Calculated properties

Within mBEEF, ZnGe<sub>2</sub> (No. 225) is found to have a calculated band gap of 0.0 eV.
Within MVS, RbZnAuS2 (Cmme) is found to have a calculated band gap of 2.5 eV.
Within PBEsol, RhAsSe (No. 198) (with the lattice vectors of RhAsTe) is found to have a calculated band gap of 0.6 eV.
Within LDA, antiperovskite Li<sub>3</sub>SeH is found to have a calculated band gap of 3.5 eV.
Y<sub>2</sub>GeMoO<sub>8</sub> (No. 82) was studied in LC-ωPBE, where its calculated band gap equals 9.8 eV.
Within HSE06, Ga<sub>3</sub>As<sub>2</sub>Sb (No. 156) (with the lattice vectors of In<sub>3</sub>As<sub>2</sub>Sb) is found to have a calculated band gap of 0.0 eV.
Within HISS, V<sub>2</sub>Al (No. 63) (+3% equibiaxial strain in (010)) is found to have a calculated band gap of 0.0 eV.
In experiments on CaCl2 (Pnnm), the band gap is 10.5 eV (single crystal, XPS and quantum yield). Within PBEsol, hydrophilite (CaCl<sub>2</sub>) is found to have a calculated band gap of 5.4 eV.